Calculated properties

Crystal	Case	Functional	Remark	Local s spin magnetization inside the PAW sphere [electrons]
low-density non-crystalline InGaZnO$_4$ (mass density 5.24 g/cm³)	H atom (neighbours Zn at 1.68 Å (which has 3 O), Ga at 1.69 Å (4 O); nearest O at 2.33 and 2.41 Å) at an O vacancy with one H 2.5 Å away (charge 0; as H on metal; the missing O was bonded to 1 In, 1 Ga and 1 Zn; the metals nearest to the vacant site are In at 2.0 Å, Zn at 2.2 Å, In at 2.6 Å, Ga at 3.1 Å and Zn at 3.1 Å)	LAK on r2SCAN geometries	a learned potential made the glass; this form is never the stable one in HSE06	0.010